Calculated properties

| formula | space group | theory | result |
|---|---|---|---|
| GdBiFe₂O₆ | Pmn2₁, No. 31 | HSE06, on the structure from r2SCAN, of the electrons alone, at long wavelengths | birefringence at the HSE06 level 0.022; index of refraction calculated with HSE06 2.457 |
| Ba2PI | R3m | r2SCAN+rVV10 | cell volume per atom 39.9 Å³/atom |
| Te₂SeO₇ | Pmn2₁, No. 31 | r2SCAN+D4 | calculated direct band gap 3.79 eV |
| BaPbMnReO₆ | Imm2, No. 44 | r²SCAN | formation energy from the elements -2.05 eV per atom |